Relaxed structures from a DFT study of the reaction O-H* + InCl3 → O-InCl2* + HCl (first ligand exchange) on hydroxylated wurtzite ZnO(0001), with 5.6 bridging OH per nm²

They can include metastable forms, forms that only their symmetry keeps from distorting, and reference structures, such as a clean host or a free molecule. Many lattices were held, and may come from another functional. Learned potentials proposed many of the starting structures, and made any amorphous part.

A slab (3 Cl, 12 H, 1 In, 54 O and 48 Zn atoms), relaxed in r2SCAN+rVV10 with the first 54 atoms held:
118
Lattice="11.174 0 0 -5.587 9.677 0 0 0 27.5" pbc="T T F"
H 0.863 1.576 6
H 6.45 1.576 6
H 0.863 4.802 6
H 6.45 4.802 6
H 0.863 8.027 6
H 6.45 8.027 6
O 0.86 1.577 6.964
O 6.447 1.577 6.964
O 3.672 3.197 6.997
O 9.259 3.197 6.997
O 0.86 4.803 6.964
O 6.447 4.803 6.964
O -1.915 6.423 6.997
O 3.672 6.423 6.997
O 0.86 8.028 6.964
O 6.447 8.029 6.964
O -1.915 9.648 6.997
O 3.672 9.648 6.997
Zn 4.475 1.585 7.592
Zn 10.062 1.585 7.592
Zn 1.898 3.19 7.626
Zn 7.486 3.19 7.626
Zn -1.112 4.81 7.592
Zn 4.475 4.81 7.592
Zn -3.688 6.416 7.626
Zn 1.898 6.416 7.626
Zn -1.112 8.036 7.592
Zn 4.475 8.036 7.592
Zn -3.688 9.642 7.626
Zn 1.898 9.642 7.626
O 4.606 1.587 9.586
O 10.193 1.587 9.586
O 1.752 3.179 9.559
O 7.339 3.179 9.559
O -0.981 4.812 9.586
O 4.606 4.812 9.586
O 1.752 6.405 9.559
O 7.339 6.405 9.559
O -0.981 8.038 9.586
O 4.606 8.038 9.586
O -3.836 9.63 9.559
O 1.752 9.63 9.559
Zn 3.638 3.2 10.166
Zn 9.225 3.2 10.166
Zn -1.949 6.425 10.166
Zn 3.638 6.425 10.166
Zn -1.949 9.651 10.166
Zn 3.638 9.651 10.166
Zn 0.864 1.565 10.272
Zn 6.451 1.565 10.272
Zn 0.864 4.791 10.272
Zn 6.451 4.79 10.272
Zn 0.864 8.016 10.272
Zn 6.451 8.016 10.272
O 3.621 3.157 12.129
O 9.187 3.218 12.141
O -1.971 9.616 12.145
O 3.602 9.657 12.122
O 0.859 1.57 12.206
O 6.499 1.613 12.215
O 0.879 4.766 12.248
O 6.458 4.811 12.225
O -1.962 6.444 12.156
O 3.596 6.407 12.152
O 6.405 8.045 12.204
O 0.89 8.005 12.256
Zn 4.599 1.552 12.721
Zn 10.132 1.589 12.741
Zn 4.549 4.783 12.716
Zn -1.033 4.809 12.758
Zn 7.356 6.457 12.84
Zn -1.001 8.042 12.807
Zn 4.517 8.049 12.773
Zn 1.812 3.133 12.909
Zn 1.791 6.374 12.938
Zn -3.818 9.635 12.885
Zn 1.799 9.667 12.908
Zn 7.388 3.217 12.96
O 4.684 1.461 14.643
O 10.109 1.631 14.661
O 4.525 4.722 14.662
O -1.046 4.864 14.719
O 4.397 8.056 14.709
O 7.328 6.555 14.809
O -0.96 8.02 14.81
O -3.834 9.62 14.831
O 7.363 0.01 14.865
O 1.887 3.051 14.891
O 7.391 3.358 14.967
O 1.78 6.272 14.992
Zn -1.982 6.446 15.276
Zn -1.965 9.649 15.306
Zn 3.78 3.059 15.366
Zn 0.781 4.605 15.425
Zn 6.333 4.957 15.41
Zn 3.724 6.361 15.366
Zn 0.92 8.018 15.4
Zn 9.261 0.068 15.506
Zn 9.307 3.2 15.502
Zn 0.706 1.524 15.581
Zn 6.438 1.688 15.615
Zn 6.218 8.084 15.567
O -0.14 3.272 16.699
O 5.357 6.307 16.677
O 5.436 9.634 16.711
O 4.972 2.59 16.92
O 3.766 0.244 17.295
H 4.211 1.135 17.364
Cl 8.124 1.418 17.432
O 0.963 8.203 17.412
H 5.329 6.295 17.639
H 1.544 8.962 17.608
H 10.913 0.005 17.666
H 5.215 3.16 17.658
H -0.222 3.337 17.656
Cl -2.016 6.431 17.711
In -0.851 8.479 18.372
Cl -0.763 8.703 20.676

A slab (3 Cl, 12 H, 1 In, 54 O and 48 Zn atoms), relaxed in r2SCAN+rVV10 with the first 54 atoms held:
118
Lattice="11.174 0 0 -5.587 9.677 0 0 0 27.5" pbc="T T F"
H 0.863 1.576 6
H 6.45 1.576 6
H 0.863 4.802 6
H 6.45 4.802 6
H 0.863 8.027 6
H 6.45 8.027 6
O 0.86 1.577 6.964
O 6.447 1.577 6.964
O 3.672 3.197 6.997
O 9.259 3.197 6.997
O 0.86 4.803 6.964
O 6.447 4.803 6.964
O -1.915 6.423 6.997
O 3.672 6.423 6.997
O 0.86 8.028 6.964
O 6.447 8.029 6.964
O -1.915 9.648 6.997
O 3.672 9.648 6.997
Zn 4.475 1.585 7.592
Zn 10.062 1.585 7.592
Zn 1.898 3.19 7.626
Zn 7.486 3.19 7.626
Zn -1.112 4.81 7.592
Zn 4.475 4.81 7.592
Zn -3.688 6.416 7.626
Zn 1.898 6.416 7.626
Zn -1.112 8.036 7.592
Zn 4.475 8.036 7.592
Zn -3.688 9.642 7.626
Zn 1.898 9.642 7.626
O 4.606 1.587 9.586
O 10.193 1.587 9.586
O 1.752 3.179 9.559
O 7.339 3.179 9.559
O -0.981 4.812 9.586
O 4.606 4.812 9.586
O 1.752 6.405 9.559
O 7.339 6.405 9.559
O -0.981 8.038 9.586
O 4.606 8.038 9.586
O -3.836 9.63 9.559
O 1.752 9.63 9.559
Zn 3.638 3.2 10.166
Zn 9.225 3.2 10.166
Zn -1.949 6.425 10.166
Zn 3.638 6.425 10.166
Zn -1.949 9.651 10.166
Zn 3.638 9.651 10.166
Zn 0.864 1.565 10.272
Zn 6.451 1.565 10.272
Zn 0.864 4.791 10.272
Zn 6.451 4.79 10.272
Zn 0.864 8.016 10.272
Zn 6.451 8.016 10.272
O 3.593 3.193 12.112
O 9.176 3.225 12.145
O 3.598 6.421 12.123
O -1.983 9.614 12.141
O 3.582 9.667 12.135
O 0.879 1.539 12.222
O 6.49 1.601 12.217
O 0.862 4.759 12.238
O 6.479 4.785 12.219
O -1.988 6.46 12.156
O 6.441 8.033 12.222
O 0.896 8.029 12.262
Zn 4.57 1.575 12.657
Zn 10.14 1.603 12.7
Zn -1.05 4.833 12.733
Zn 4.569 4.801 12.681
Zn 4.537 8.048 12.714
Zn -1.006 8.046 12.803
Zn 1.8 3.135 12.91
Zn 1.793 6.371 12.892
Zn 7.339 6.417 12.908
Zn 7.368 0.007 12.955
Zn 7.374 3.194 13.007
Zn -3.794 9.617 12.958
O 4.56 1.583 14.556
O 10.134 1.662 14.631
O 4.527 4.808 14.598
O 4.445 8.067 14.644
O -1.058 4.932 14.695
O -0.932 8.033 14.791
O 1.839 3.068 14.909
O 1.792 6.262 14.903
O 7.293 6.434 14.89
O -3.775 9.58 14.946
O 7.378 0.055 14.977
O 7.403 3.219 15.004
Zn 9.301 0.054 15.345
Zn 3.749 3.173 15.31
Zn 3.713 6.4 15.339
Zn -2.008 6.507 15.29
Zn 3.705 0.034 15.407
Zn -1.872 3.263 15.387
Zn 0.753 4.642 15.405
Zn 0.945 7.998 15.381
Zn 0.708 1.523 15.567
Zn 6.254 4.82 15.599
Zn 6.22 8.033 15.595
Zn 6.195 1.608 15.692
O 10.89 0.026 16.696
O -0.243 3.32 16.692
O 5.27 3.279 16.692
O 5.27 6.453 16.701
O 4.857 0.45 16.937
O 1.28 7.66 17.368
H 10.765 0.089 17.649
H 5.135 3.081 17.625
H -0.338 3.478 17.638
H 5.175 6.426 17.658
H 2.073 8.124 17.665
Cl -2.004 6.784 17.783
In -0.406 8.615 18.17
Cl 8.108 1.175 18.465
H 7.259 0.679 19.341
Cl 0.18 9.164 20.409

A slab (3 Cl, 12 H, 1 In, 54 O and 48 Zn atoms), relaxed in r2SCAN+rVV10 with the first 54 atoms held:
118
Lattice="11.174 0 0 -5.587 9.677 0 0 0 27.5" pbc="T T F"
H 0.863 1.576 6
H 6.45 1.576 6
H 0.863 4.802 6
H 6.45 4.802 6
H 0.863 8.027 6
H 6.45 8.027 6
O 0.86 1.577 6.964
O 6.447 1.577 6.964
O 3.672 3.197 6.997
O 9.259 3.197 6.997
O 0.86 4.803 6.964
O 6.447 4.803 6.964
O -1.915 6.423 6.997
O 3.672 6.423 6.997
O 0.86 8.028 6.964
O 6.447 8.029 6.964
O -1.915 9.648 6.997
O 3.672 9.648 6.997
Zn 4.475 1.585 7.592
Zn 10.062 1.585 7.592
Zn 1.898 3.19 7.626
Zn 7.486 3.19 7.626
Zn -1.112 4.81 7.592
Zn 4.475 4.81 7.592
Zn -3.688 6.416 7.626
Zn 1.898 6.416 7.626
Zn -1.112 8.036 7.592
Zn 4.475 8.036 7.592
Zn -3.688 9.642 7.626
Zn 1.898 9.642 7.626
O 4.606 1.587 9.586
O 10.193 1.587 9.586
O 1.752 3.179 9.559
O 7.339 3.179 9.559
O -0.981 4.812 9.586
O 4.606 4.812 9.586
O 1.752 6.405 9.559
O 7.339 6.405 9.559
O -0.981 8.038 9.586
O 4.606 8.038 9.586
O -3.836 9.63 9.559
O 1.752 9.63 9.559
Zn 3.638 3.2 10.166
Zn 9.225 3.2 10.166
Zn -1.949 6.425 10.166
Zn 3.638 6.425 10.166
Zn -1.949 9.651 10.166
Zn 3.638 9.651 10.166
Zn 0.864 1.565 10.272
Zn 6.451 1.565 10.272
Zn 0.864 4.791 10.272
Zn 6.451 4.79 10.272
Zn 0.864 8.016 10.272
Zn 6.451 8.016 10.272
O 3.625 3.154 12.129
O 9.186 3.214 12.14
O -1.971 9.613 12.145
O 3.605 9.655 12.121
O 0.861 1.57 12.206
O 6.5 1.611 12.215
O 0.88 4.766 12.248
O 6.46 4.809 12.225
O -1.959 6.442 12.156
O 3.598 6.406 12.151
O 6.405 8.044 12.204
O 0.892 8.005 12.255
Zn 4.599 1.549 12.723
Zn 10.135 1.588 12.741
Zn 4.551 4.781 12.714
Zn -1.033 4.804 12.756
Zn 7.358 6.456 12.837
Zn -1 8.04 12.805
Zn 4.518 8.048 12.774
Zn 1.816 3.133 12.907
Zn 1.793 6.373 12.936
Zn -3.818 9.635 12.885
Zn 1.802 9.666 12.908
Zn 7.389 3.214 12.96
O 4.687 1.457 14.645
O 10.111 1.629 14.662
O 4.528 4.719 14.66
O -1.043 4.861 14.715
O 4.401 8.052 14.709
O 7.331 6.553 14.806
O -0.955 8.016 14.808
O -3.829 9.619 14.832
O 7.368 0.007 14.864
O 1.892 3.048 14.888
O 7.394 3.354 14.967
O 1.784 6.268 14.989
Zn -1.979 6.443 15.272
Zn -1.961 9.644 15.309
Zn 3.784 3.056 15.367
Zn 0.785 4.601 15.421
Zn 6.336 4.954 15.406
Zn 3.728 6.358 15.366
Zn 0.924 8.014 15.395
Zn 9.266 0.064 15.507
Zn 9.311 3.2 15.501
Zn 0.71 1.522 15.581
Zn 6.441 1.683 15.616
Zn 6.223 8.081 15.566
O -0.137 3.271 16.696
O 5.361 6.302 16.676
O 5.441 9.631 16.712
O 4.976 2.588 16.921
O 3.786 0.233 17.298
H 4.227 1.126 17.367
Cl 8.121 1.401 17.436
O 0.987 8.188 17.408
H 5.336 6.288 17.638
H 1.563 8.951 17.6
H 10.919 0.003 17.666
H 5.216 3.158 17.66
H -0.222 3.339 17.653
Cl -2.004 6.427 17.708
In -0.826 8.468 18.37
Cl -0.711 8.679 20.675

A slab (3 Cl, 12 H, 1 In, 54 O and 48 Zn atoms), relaxed in r2SCAN+rVV10 with the first 54 atoms held:
118
Lattice="11.174 0 0 -5.587 9.677 0 0 0 27.5" pbc="T T F"
H 0.863 1.576 6
H 6.45 1.576 6
H 0.863 4.802 6
H 6.45 4.802 6
H 0.863 8.027 6
H 6.45 8.027 6
O 0.86 1.577 6.964
O 6.447 1.577 6.964
O 3.672 3.197 6.997
O 9.259 3.197 6.997
O 0.86 4.803 6.964
O 6.447 4.803 6.964
O -1.915 6.423 6.997
O 3.672 6.423 6.997
O 0.86 8.028 6.964
O 6.447 8.029 6.964
O -1.915 9.648 6.997
O 3.672 9.648 6.997
Zn 4.475 1.585 7.592
Zn 10.062 1.585 7.592
Zn 1.898 3.19 7.626
Zn 7.486 3.19 7.626
Zn -1.112 4.81 7.592
Zn 4.475 4.81 7.592
Zn -3.688 6.416 7.626
Zn 1.898 6.416 7.626
Zn -1.112 8.036 7.592
Zn 4.475 8.036 7.592
Zn -3.688 9.642 7.626
Zn 1.898 9.642 7.626
O 4.606 1.587 9.586
O 10.193 1.587 9.586
O 1.752 3.179 9.559
O 7.339 3.179 9.559
O -0.981 4.812 9.586
O 4.606 4.812 9.586
O 1.752 6.405 9.559
O 7.339 6.405 9.559
O -0.981 8.038 9.586
O 4.606 8.038 9.586
O -3.836 9.63 9.559
O 1.752 9.63 9.559
Zn 3.638 3.2 10.166
Zn 9.225 3.2 10.166
Zn -1.949 6.425 10.166
Zn 3.638 6.425 10.166
Zn -1.949 9.651 10.166
Zn 3.638 9.651 10.166
Zn 0.864 1.565 10.272
Zn 6.451 1.565 10.272
Zn 0.864 4.791 10.272
Zn 6.451 4.79 10.272
Zn 0.864 8.016 10.272
Zn 6.451 8.016 10.272
O 3.621 3.154 12.13
O 3.608 6.402 12.132
O -1.964 6.46 12.144
O 3.597 9.658 12.125
O 0.857 1.552 12.212
O 6.497 1.612 12.223
O 9.179 3.231 12.152
O 0.868 4.759 12.235
O 6.48 4.803 12.23
O 6.429 8.042 12.208
O -1.976 9.629 12.152
O 0.891 8.013 12.252
Zn 10.128 1.599 12.721
Zn 4.566 4.78 12.696
Zn 4.533 8.044 12.731
Zn 4.599 1.553 12.751
Zn -1.04 4.837 12.75
Zn -1.007 8.048 12.808
Zn 1.805 3.131 12.89
Zn 1.797 6.369 12.892
Zn 7.372 6.451 12.87
Zn -3.809 9.629 12.922
Zn 1.792 9.669 12.922
Zn 7.381 3.206 12.991
O 4.547 4.731 14.631
O 4.677 1.494 14.676
O 10.072 1.649 14.652
O -1.05 4.939 14.708
O 4.432 8.032 14.662
O 7.346 6.526 14.832
O -0.947 8.057 14.794
O 7.378 0.002 14.891
O 1.838 3.048 14.874
O 1.808 6.243 14.908
O -3.842 9.616 14.887
O 7.391 3.308 15.032
Zn 3.724 3.104 15.345
Zn 3.73 6.353 15.332
Zn 9.263 0.025 15.403
Zn -1.854 3.275 15.417
Zn 0.771 4.629 15.409
Zn 6.328 4.937 15.436
Zn -1.97 6.508 15.392
Zn 0.93 7.975 15.358
Zn -1.957 9.664 15.359
Zn 0.667 1.526 15.574
Zn 6.219 8.058 15.579
Zn 6.384 1.675 15.706
O -0.202 3.294 16.681
O 5.343 6.34 16.669
O 5.29 9.66 16.694
O 4.857 2.796 16.915
O 3.936 0.319 17.303
H 4.274 1.257 17.346
O 1.096 7.694 17.344
H 10.769 0.042 17.649
H -0.286 3.43 17.631
H 5.312 6.331 17.632
H 1.877 8.212 17.594
H 4.988 3.359 17.684
Cl -1.977 6.746 17.727
Cl 7.262 0.991 17.829
In -0.421 8.727 18.338
Cl -0.363 8.752 20.655

A slab (3 Cl, 12 H, 1 In, 54 O and 48 Zn atoms), relaxed in r2SCAN+rVV10 with the first 54 atoms held:
118
Lattice="11.174 0 0 -5.587 9.677 0 0 0 27.5" pbc="T T F"
H 0.863 1.576 6
H 6.45 1.576 6
H 0.863 4.802 6
H 6.45 4.802 6
H 0.863 8.027 6
H 6.45 8.027 6
O 0.86 1.577 6.964
O 6.447 1.577 6.964
O 3.672 3.197 6.997
O 9.259 3.197 6.997
O 0.86 4.803 6.964
O 6.447 4.803 6.964
O -1.915 6.423 6.997
O 3.672 6.423 6.997
O 0.86 8.028 6.964
O 6.447 8.029 6.964
O -1.915 9.648 6.997
O 3.672 9.648 6.997
Zn 4.475 1.585 7.592
Zn 10.062 1.585 7.592
Zn 1.898 3.19 7.626
Zn 7.486 3.19 7.626
Zn -1.112 4.81 7.592
Zn 4.475 4.81 7.592
Zn -3.688 6.416 7.626
Zn 1.898 6.416 7.626
Zn -1.112 8.036 7.592
Zn 4.475 8.036 7.592
Zn -3.688 9.642 7.626
Zn 1.898 9.642 7.626
O 4.606 1.587 9.586
O 10.193 1.587 9.586
O 1.752 3.179 9.559
O 7.339 3.179 9.559
O -0.981 4.812 9.586
O 4.606 4.812 9.586
O 1.752 6.405 9.559
O 7.339 6.405 9.559
O -0.981 8.038 9.586
O 4.606 8.038 9.586
O -3.836 9.63 9.559
O 1.752 9.63 9.559
Zn 3.638 3.2 10.166
Zn 9.225 3.2 10.166
Zn -1.949 6.425 10.166
Zn 3.638 6.425 10.166
Zn -1.949 9.651 10.166
Zn 3.638 9.651 10.166
Zn 0.864 1.565 10.272
Zn 6.451 1.565 10.272
Zn 0.864 4.791 10.272
Zn 6.451 4.79 10.272
Zn 0.864 8.016 10.272
Zn 6.451 8.016 10.272
O 3.614 3.2 12.137
O 3.596 6.392 12.13
O -1.974 9.598 12.143
O 3.593 9.645 12.122
O 0.841 1.562 12.217
O 6.486 1.622 12.225
O 9.187 3.192 12.153
O 0.883 4.748 12.227
O 6.437 4.819 12.243
O -1.941 6.461 12.152
O 6.418 8.035 12.192
O 0.914 8.026 12.254
Zn 4.563 1.567 12.658
Zn -1.023 4.808 12.701
Zn 4.52 8.024 12.744
Zn 10.122 1.553 12.79
Zn 4.531 4.814 12.817
Zn 7.375 6.458 12.836
Zn -0.965 8.049 12.82
Zn 7.394 0.006 12.93
Zn 1.805 3.124 12.919
Zn 7.383 3.236 12.942
Zn 1.799 6.363 12.919
Zn -3.827 9.625 12.883
O 4.564 1.496 14.578
O 10.03 1.529 14.725
O -1.045 4.853 14.651
O 4.465 7.994 14.651
O 4.488 4.794 14.78
O -3.76 6.545 14.798
O -0.845 8.048 14.838
O -3.832 9.591 14.827
O 7.331 0.127 14.907
O 1.85 3.005 14.908
O 1.739 6.215 14.898
O 7.382 3.364 14.993
Zn -1.899 6.468 15.248
Zn -1.961 9.623 15.279
Zn 6.327 1.725 15.412
Zn 3.751 3.093 15.373
Zn -1.852 3.211 15.367
Zn 0.771 4.591 15.395
Zn 6.338 5.014 15.431
Zn 1.035 8.01 15.448
Zn 6.239 8.057 15.548
Zn 0.671 1.476 15.593
Zn 3.653 6.47 15.596
Zn 3.652 9.542 15.584
O -0.219 3.282 16.674
O 5.496 6.369 16.728
O 2.603 7.987 16.749
O 5.418 9.639 16.736
O 5.083 2.506 16.878
O 3.727 0.236 17.246
H 4.281 1.049 17.379
H 5.381 3.084 17.589
H -0.29 3.411 17.626
Cl -1.562 6.342 17.651
H 5.629 6.469 17.678
H 2.504 8.006 17.707
H 5.519 9.543 17.69
In -1.95 8.525 18.736
Cl -4.185 8.341 19.468
Cl -0.163 8.85 20.202

A slab (3 Cl, 12 H, 1 In, 54 O and 48 Zn atoms), relaxed in r2SCAN+rVV10 with the first 54 atoms held:
118
Lattice="11.174 0 0 -5.587 9.677 0 0 0 27.5" pbc="T T F"
H 0.863 1.576 6
H 6.45 1.576 6
H 0.863 4.802 6
H 6.45 4.801 6
H 0.863 8.027 6
H 6.45 8.027 6
O 0.86 1.577 6.964
O 6.447 1.577 6.964
O 3.672 3.197 6.997
O 9.259 3.197 6.997
O 0.86 4.803 6.964
O 6.447 4.803 6.964
O -1.915 6.423 6.997
O 3.672 6.423 6.997
O 0.86 8.028 6.964
O 6.447 8.029 6.964
O -1.915 9.648 6.997
O 3.672 9.649 6.997
Zn 4.475 1.585 7.592
Zn 10.062 1.585 7.592
Zn 1.898 3.19 7.625
Zn 7.486 3.19 7.625
Zn -1.112 4.81 7.592
Zn 4.475 4.81 7.592
Zn -3.689 6.416 7.625
Zn 1.899 6.416 7.625
Zn -1.112 8.036 7.592
Zn 4.475 8.036 7.592
Zn -3.689 9.642 7.625
Zn 1.898 9.642 7.625
O 4.606 1.587 9.586
O 10.193 1.587 9.586
O 1.751 3.179 9.559
O 7.339 3.179 9.559
O -0.981 4.812 9.586
O 4.606 4.812 9.586
O 1.752 6.405 9.559
O 7.339 6.405 9.559
O -0.981 8.038 9.586
O 4.606 8.038 9.586
O -3.836 9.63 9.559
O 1.751 9.63 9.559
Zn 3.638 3.2 10.166
Zn 9.225 3.2 10.166
Zn -1.949 6.425 10.166
Zn 3.638 6.425 10.166
Zn -1.949 9.651 10.166
Zn 3.638 9.651 10.166
Zn 0.864 1.565 10.272
Zn 6.451 1.565 10.272
Zn 0.864 4.791 10.272
Zn 6.451 4.79 10.272
Zn 0.864 8.016 10.272
Zn 6.451 8.016 10.272
O 3.618 3.151 12.134
O 9.186 3.236 12.143
O 3.595 6.415 12.12
O 3.593 9.667 12.124
O 0.862 1.553 12.214
O 6.486 1.604 12.23
O 0.872 4.754 12.238
O 6.475 4.793 12.214
O -1.987 6.462 12.153
O 6.437 8.021 12.209
O -1.977 9.639 12.162
O 0.878 8.015 12.257
Zn 10.131 1.607 12.712
Zn -1.039 4.845 12.742
Zn 4.565 4.793 12.668
Zn 4.537 8.045 12.711
Zn 4.595 1.56 12.773
Zn -1.023 8.046 12.809
Zn 1.808 3.129 12.905
Zn 1.793 6.37 12.891
Zn 7.347 6.418 12.917
Zn -3.823 9.618 12.914
Zn 1.79 9.665 12.92
Zn 7.385 3.21 12.977
O 10.096 1.665 14.64
O 4.512 4.788 14.584
O 4.433 8.061 14.633
O 4.661 1.517 14.725
O -1.032 4.965 14.699
O -0.979 8.066 14.805
O 7.379 0.004 14.907
O 1.856 3.05 14.902
O 1.793 6.268 14.904
O 7.285 6.442 14.879
O -3.864 9.593 14.883
O 7.432 3.287 14.978
Zn 3.752 3.16 15.327
Zn 3.712 6.394 15.321
Zn -1.989 9.674 15.346
Zn 9.282 0.04 15.364
Zn -1.839 3.298 15.388
Zn 0.78 4.644 15.413
Zn -2.018 6.501 15.367
Zn 0.903 7.985 15.361
Zn 0.674 1.524 15.58
Zn 6.233 4.849 15.592
Zn 6.201 8.033 15.59
Zn 6.425 1.69 15.656
O 10.863 0.016 16.695
O -0.207 3.317 16.678
O 5.218 3.304 16.718
O 5.254 6.449 16.691
O 3.823 0.326 17.323
O 0.993 7.631 17.345
H 4.225 1.206 17.396
H 10.758 0.075 17.65
H -0.304 3.476 17.624
H 1.808 8.055 17.649
H 5.222 3.342 17.68
H 5.176 6.446 17.65
Cl -2.089 6.769 17.715
Cl 6.956 0.971 17.906
In -0.508 8.692 18.34
Cl -0.514 8.689 20.663

A slab (3 Cl, 12 H, 1 In, 54 O and 48 Zn atoms), relaxed in r2SCAN+rVV10 with the first 54 atoms held:
118
Lattice="11.174 0 0 -5.587 9.677 0 0 0 27.5" pbc="T T F"
H 0.863 1.576 6
H 6.45 1.576 6
H 0.863 4.802 6
H 6.45 4.801 6
H 0.863 8.027 6
H 6.45 8.027 6
O 0.86 1.577 6.964
O 6.447 1.577 6.964
O 3.672 3.197 6.997
O 9.259 3.197 6.997
O 0.86 4.803 6.964
O 6.447 4.803 6.964
O -1.915 6.423 6.997
O 3.672 6.423 6.997
O 0.86 8.028 6.964
O 6.447 8.029 6.964
O -1.915 9.648 6.997
O 3.672 9.649 6.997
Zn 4.475 1.585 7.592
Zn 10.062 1.585 7.592
Zn 1.898 3.19 7.625
Zn 7.486 3.19 7.625
Zn -1.112 4.81 7.592
Zn 4.475 4.81 7.592
Zn -3.689 6.416 7.625
Zn 1.899 6.416 7.625
Zn -1.112 8.036 7.592
Zn 4.475 8.036 7.592
Zn -3.689 9.642 7.625
Zn 1.898 9.642 7.625
O 4.606 1.587 9.586
O 10.193 1.587 9.586
O 1.751 3.179 9.559
O 7.339 3.179 9.559
O -0.981 4.812 9.586
O 4.606 4.812 9.586
O 1.752 6.405 9.559
O 7.339 6.405 9.559
O -0.981 8.038 9.586
O 4.606 8.038 9.586
O -3.836 9.63 9.559
O 1.751 9.63 9.559
Zn 3.638 3.2 10.166
Zn 9.225 3.2 10.166
Zn -1.949 6.425 10.166
Zn 3.638 6.425 10.166
Zn -1.949 9.651 10.166
Zn 3.638 9.651 10.166
Zn 0.864 1.565 10.272
Zn 6.451 1.565 10.272
Zn 0.864 4.791 10.272
Zn 6.451 4.79 10.272
Zn 0.864 8.016 10.272
Zn 6.451 8.016 10.272
O 3.621 3.153 12.132
O 9.187 3.244 12.144
O 3.599 6.408 12.119
O 3.591 9.67 12.125
O 0.861 1.572 12.207
O 6.482 1.605 12.232
O 0.867 4.755 12.237
O 6.484 4.799 12.219
O -1.987 6.467 12.157
O 6.433 8.004 12.206
O -1.977 9.635 12.162
O 0.878 8.021 12.26
Zn 10.131 1.614 12.707
Zn 4.574 4.79 12.674
Zn 4.534 8.043 12.703
Zn 4.59 1.562 12.77
Zn -1.042 4.853 12.755
Zn -1.022 8.043 12.822
Zn 1.816 3.14 12.917
Zn 1.793 6.37 12.88
Zn 7.356 6.418 12.945
Zn -3.84 9.622 12.87
Zn 1.789 9.67 12.928
Zn 7.385 3.21 12.978
O 10.105 1.667 14.634
O 4.533 4.768 14.59
O 4.424 8.054 14.624
O 4.634 1.492 14.724
O -1.027 4.98 14.712
O -0.97 8.09 14.824
O -3.903 9.594 14.825
O 7.381 0.015 14.921
O 1.874 3.056 14.909
O 1.808 6.264 14.883
O 7.305 6.449 14.916
O 7.441 3.267 14.977
Zn 3.726 6.375 15.305
Zn -2.033 9.672 15.276
Zn 9.288 0.042 15.35
Zn 3.764 3.146 15.374
Zn -1.829 3.302 15.371
Zn 0.791 4.649 15.416
Zn -1.994 6.51 15.45
Zn 0.926 7.983 15.359
Zn 0.683 1.533 15.579
Zn 6.255 4.847 15.599
Zn 6.191 8.045 15.57
Zn 6.385 1.689 15.663
O 10.863 0.012 16.682
O -0.195 3.309 16.673
O 5.279 3.323 16.695
O 5.257 6.459 16.701
O 0.931 7.459 17.307
O -1.857 6.876 17.405
H 10.781 0.052 17.64
Cl 3.17 0.409 17.626
H 5.241 3.114 17.635
H -0.27 3.454 17.623
H 5.103 6.416 17.65
H 1.723 7.857 17.694
Cl 6.637 0.776 17.929
H -2.704 6.806 17.86
In -0.658 8.43 18.267
Cl -0.742 8.152 20.582

A slab (3 Cl, 12 H, 1 In, 54 O and 48 Zn atoms), relaxed in r2SCAN+rVV10 with the first 54 atoms held:
118
Lattice="11.174 0 0 -5.587 9.677 0 0 0 27.5" pbc="T T F"
H 0.863 1.576 6
H 6.45 1.576 6
H 0.863 4.802 6
H 6.45 4.801 6
H 0.863 8.027 6
H 6.45 8.027 6
O 0.86 1.577 6.964
O 6.447 1.577 6.964
O 3.672 3.197 6.997
O 9.259 3.197 6.997
O 0.86 4.803 6.964
O 6.447 4.803 6.964
O -1.915 6.423 6.997
O 3.672 6.423 6.997
O 0.86 8.028 6.964
O 6.447 8.029 6.964
O -1.915 9.648 6.997
O 3.672 9.649 6.997
Zn 4.475 1.585 7.592
Zn 10.062 1.585 7.592
Zn 1.898 3.19 7.625
Zn 7.486 3.19 7.625
Zn -1.112 4.81 7.592
Zn 4.475 4.81 7.592
Zn -3.689 6.416 7.625
Zn 1.899 6.416 7.625
Zn -1.112 8.036 7.592
Zn 4.475 8.036 7.592
Zn -3.689 9.642 7.625
Zn 1.898 9.642 7.625
O 4.606 1.587 9.586
O 10.193 1.587 9.586
O 1.751 3.179 9.559
O 7.339 3.179 9.559
O -0.981 4.812 9.586
O 4.606 4.812 9.586
O 1.752 6.405 9.559
O 7.339 6.405 9.559
O -0.981 8.038 9.586
O 4.606 8.038 9.586
O -3.836 9.63 9.559
O 1.751 9.63 9.559
Zn 3.638 3.2 10.166
Zn 9.225 3.2 10.166
Zn -1.949 6.425 10.166
Zn 3.638 6.425 10.166
Zn -1.949 9.651 10.166
Zn 3.638 9.651 10.166
Zn 0.864 1.565 10.272
Zn 6.451 1.565 10.272
Zn 0.864 4.791 10.272
Zn 6.451 4.79 10.272
Zn 0.864 8.016 10.272
Zn 6.451 8.016 10.272
O 3.627 3.159 12.127
O 9.203 3.219 12.127
O -1.989 6.448 12.144
O 3.578 6.401 12.139
O -1.993 9.61 12.144
O 3.578 9.651 12.134
O 0.869 1.568 12.212
O 6.495 1.596 12.239
O 0.909 4.779 12.239
O 6.456 4.805 12.212
O 6.423 8.027 12.204
O 0.879 8.023 12.275
Zn 4.575 1.541 12.703
Zn 10.139 1.585 12.706
Zn -1.014 4.833 12.69
Zn 4.555 4.794 12.718
Zn 4.53 8.028 12.722
Zn -1.028 8.032 12.816
Zn 1.821 3.141 12.912
Zn 7.4 3.233 12.925
Zn 7.342 6.429 12.904
Zn -3.832 9.621 12.916
Zn 1.788 6.396 12.965
Zn 1.787 9.654 12.959
O 4.619 1.452 14.638
O 10.092 1.621 14.63
O 4.522 4.75 14.648
O -0.97 4.909 14.627
O 4.416 8.024 14.644
O -1.015 8.019 14.799
O 1.896 3.054 14.901
O 7.472 3.326 14.917
O 7.299 6.462 14.86
O -3.879 9.602 14.87
O 7.361 0.045 15.004
O 1.773 6.336 15.025
Zn -1.8 3.281 15.347
Zn -2 6.413 15.302
Zn 9.294 0.003 15.377
Zn 6.396 1.734 15.43
Zn 3.795 3.084 15.35
Zn 0.81 4.635 15.414
Zn 3.72 6.368 15.38
Zn -1.991 9.635 15.352
Zn 0.821 8.031 15.532
Zn 0.676 1.522 15.575
Zn 6.281 4.861 15.612
Zn 6.205 8.031 15.615
O -0.159 3.255 16.642
O 5.406 3.084 16.665
O 5.302 6.393 16.698
O 5.275 9.67 16.688
O 3.615 0.226 17.319
O 0.356 8.178 17.424
H 2.7 0.382 17.601
H 5.286 2.913 17.606
H -0.289 3.428 17.581
Cl -1.917 5.847 17.591
H 5.321 9.566 17.646
H 5.352 6.481 17.658
H 1.039 8.09 18.098
In -1.531 8.191 18.495
Cl -3.973 8.27 18.965
Cl -0.428 8.193 20.566
